DFT (r2SCAN) run on Tb5Zn4Tl intermetallic (P4/mmm, tetragonal), (110) surface plane finished: surface energy σ = 1.08 J/m^2
DFT (r2SCAN) run on PrPt2Zn4 intermetallic (P42/mnm, tetragonal), (111) surface plane finished: surface energy σ = 1.27 J/m^2
DFT (r2SCAN) run on Ca2Pd12Ge7 (P-6), (0001) surface finished: surface energy σ = 1.26 J/m^2
DFT (r2SCAN) run on lanthanum copper germanide La3Cu4Ge4 (Immm, orthorhombic), (114) surface plane finished: surface energy σ = 1.15 J/m^2
DFT (r2SCAN) run on full-Heusler Ga2IrLi(331) finished: surface energy σ = 1.05 J/m^2
DFT (r2SCAN) run on HgAg2GeTe3S(001) (Cm, monoclinic) finished: surface energy σ = 0.23 J/m^2
DFT (r2SCAN) run on Nb3Te (Pm-3n), (321) surface finished: surface energy σ = 1.76 J/m^2
r2SCAN+rVV10 run on MgSr2TeO6(010) (C2/m, monoclinic) finished: surface energy σ = 1.58 J/m^2